With ωB97M-V/SMD//B3LYP-D4, we obtain for the aqueous reaction of H3PO4 with TaO(OH)2-NHTaO(OH)2 (a model cluster for the oxidised surface of tantalum nitride) that breaks the Ta–N bond (3 further explicit waters, etchant at 1 mol/L, a path on which the metal first binds the new group) (remark: this method missed its lab check; includes the metal's uptake of water; the metal may hold too few waters; forms with a further bridge, which can be much lower, were left out) an electronic energy of the first intermediate relative to the separated reactants (with the bond whole and a new group other than water on the metal) of -232.0 kJ/mol, an electronic energy of the second transition state relative to the separated reactants (Ta-O forms) of -209.0 kJ/mol, an electronic energy of the second intermediate relative to the separated reactants (with the bond whole and a new group other than water on the metal) of -242.5 kJ/mol and an electronic energy of the product complex relative to the separated reactants of -272.4 kJ/mol.